DFT results

SOGGA11 predicts that C1 F1 Sr1 in C2/m has a formation enthalpy of -1.78 eV atom⁻¹.

hybrid DFT (HSE06) predicts that Al3 P1 Sb2 in P3m1 has a formation enthalpy of -0.35 eV atom⁻¹.

PET-OMat-S (machine-learned potential) gives Al2 Ir2 Ni1 Pt1 in P4mm a formation enthalpy of -0.56 eV atom⁻¹.

rMS-RPBEl predicts that Ag1 Cu1 Zr4 in P4/mmm has a formation enthalpy of -0.15 eV atom⁻¹.

SG4 gives Mg3 Pd2 in P-3m1 a formation enthalpy of -0.47 eV atom⁻¹.

hybrid DFT (HSE06) gives Al1 B1 In4 Ir4 in C2/m a formation enthalpy of -0.46 eV atom⁻¹.

hybrid DFT (HSE06) predicts that Mo1 Ni2 in P6/mmm (remark: doubtful: it includes the strain energy of another functional's geometry) has a formation enthalpy of 0.12 eV atom⁻¹.

MS-PBEl predicts that Ag1 Zr5 in P4/mmm has a formation enthalpy of -0.05 eV atom⁻¹.